Calculated properties

r2SCAN+rVV10 gives a single Nb adatom on the Ag(111) surface a distance to the closest Ag atom at the energetically most favorable site of 2.78 Å, a z<sub>ad</sub> − z<sub>top</sub>(clean) at the lowest-energy site of 2.13 Å, a net atomic charge from Bader analysis at the most stable site of 0.55 e and a magnitude of the Hirshfeld atomic spin population N↑ − N↓ of the adatom at the minimum-energy site of 3.51 μB.